First-principles data

We ran r²SCAN+rVV10 on Cr2OSe2 (I4/mmm) and found that its average volume per atom is 17.8 Å³ per atom.
We ran LDA on LaZnSn (P-6m2) (compare: structure) and found that its LDA equilibrium volume is 24.63 Å³ per atom and its E_f (LDA) is -0.657 eV per atom.
When Ga2Ca3Ge2 (Immm) is calculated with the RPA on formation and cohesion (on PBEsol's orbitals), the ACFDT-RPA formation energy is -0.61 eV per atom and the RPA atomization energy per atom is 3.07 eV per atom.
When ZnNiF4 (Cmmm) is calculated with r2SCAN, the maximum atomic magnetic moment μ_max is 1.72 μ_B, the μ_0M_s is 0.00 T and the FM stabilisation energy against the most favourable competing order is -2 meV per magnetic atom.